At the HISS level, a (001)-oriented surface of Pd1 Ru5 Zr6 (Immm, orthorhombic) (6.9-Å-thick slab) shows a DOS near E<sub>F</sub> (about ±0.2 eV) of 0.528 states/eV per atom.